DFT results

PBEsol gives Pt₃Zn₅ (#65) a N(E) within ~0.2 eV of EF of 0.244 states/eV per atom, a G_Hill of 61.98 GPa, an E_Hill of 166.3 GPa, a νH of 0.341, a longitudinal acoustic velocity (polycrystalline average) of 4.354 km s⁻¹ and an isotropic aggregate VS of 2.137 km s⁻¹.
BEEF-vdW gives Hf₂PdSi₂ (#71) a N(E) within ~0.4 eV of EF of 0.553 states/eV per atom.
r²SCAN+D3(BJ) gives MgZnPb₂Br₈ (#12) a lattice constant a of 12.55 Å, a cell length b of 7.984 Å, a c-axis length of 9.441 Å, a theoretical density of 5.171 g/cc, a nearest-neighbor distance averaged over all atoms of 2.725 Å and a β (conventional cell) of 129.1 deg.
r²SCAN+SOC gives titanium tritelluride (#11) (remark: doubtful: it includes the strain energy of another functional's geometry) a heat of formation of -0.56 eV per atom.
LDA gives rubidium aluminate (#122) an average ε∞ of 2.895, a long-wavelength index of refraction (isotropic average) of 1.702 and a ne − no of -0.008.
SOGGA11 gives Ti₄Ni₄In₂BiSb (#82) (-0.5% biaxial strain parallel to (001)) a theoretical minimum vertical band gap of 0.370 eV.
r2SCAN predicts that Be₂ScWS₃O₃ (#1) has a heat of formation of -1.79 eV per atom.
PBEsol predicts that BaSiP2O8 (C2/m) has a lowest zone-center optical phonon frequency (negative if imaginary) of 84.69 1/cm, an average ε∞ of 2.906 and a long-wavelength index of refraction (isotropic average) of 1.705.
PET-OMAD-S (machine-learned potential) predicts that CdSnSe₂ (#123) has a G_Hill of 25.36 GPa, an E_Hill of 66.85 GPa, a maximum zone-centre vibrational frequency of the computational cell of 132.8 1/cm, an alloy formation enthalpy from the Fm3̄m parent compounds CdSe and SnSe of 7.011 meV atom⁻¹, a νH of 0.318 and a longitudinal acoustic velocity (polycrystalline average) of 3.767 km s⁻¹.
r²SCAN+D3(BJ)-ATM gives Be5NbO6 (C2/m) (remark: doubtful: a missing or small moment may come from starting with too little spin, or none) a N(E) within ~0.4 eV of EF of 0.307 states/eV per atom.
PBEsol gives NaCu₃Se₂ (#164) a lowest zone-center optical phonon frequency (negative if imaginary) of 33.73 1/cm.
PBEsol gives Sr₂AsI (#166) (remark: without LO-TO splitting) a highest phonon wavenumber at q = 0 (without LO–TO splitting) of 152 1/cm.